DFT results

- HCOOH adsorption on OH- and H-covered Si(100)-2×1, one OH and one H per dimer, all OH on the same side of the row, coverage 0.85 per nm², reacted: 1 of its O on 1 Si, its C on 1 Si, inserted into a surface bond, and in the surface 1 Si-Si bond opened: ωB97M-V//r2SCAN+rVV10 (remark: not checked against measurements; other products may be lower) adsorption energy of the reacted state relative to the gas-phase molecule (negative if exothermic) -1.19 eV
- Zr(NEtMe)4 adsorbed on α-cristobalite SiO2(101) with 4.9 single silanols per nm², coverage 0.61 per nm², reacted: ZrC12H34N4 (with H2 from the surface, on O): ωB97M-V//r2SCAN+rVV10 (remark: the same calculation in r2SCAN+rVV10 missed its lab check; other products may be lower) adsorption energy of the reacted state relative to the gas-phase molecule (negative if exothermic) -3.05 eV